Calculated properties

Task: estimate the AM05 result for AlBP₂ [P4̄m2] (remark: doubtful: the cell and its end members may not have kept one structure).
Answer: formation energy referenced to the F4̄3m phases of BP and AlP 251.2 meV atom⁻¹